Crystal & Space group & System & Method & Result \\
\hline
trigonal GaOPSr & P3m1 & on the lattice of BaGaPO & TM & theoretical electronic band gap 1.65 eV \\
tetragonal AlGaLiNaS$_4$ & I-4 & - & PBE0 & B$_0$ 44 GPa \\